r²SCAN predicts that rhombohedral BaCaSbBr (#166) has an a of 5.250 Å, a lattice parameter c of 39.01 Å, a theoretical density of 4.056 g/cm³ and a mean NN distance of 3.210 Å. r²SCAN gives orthorhombic Ga₂SSe₂ (#44) an a of 3.834 Å, a b of 11.39 Å, a lattice parameter c of 5.552 Å, a theoretical density of 4.511 g/cm³, a mean NN distance of 2.304 Å and a shortest S–neighbor distance in the first coordination shell of 2.214 Å.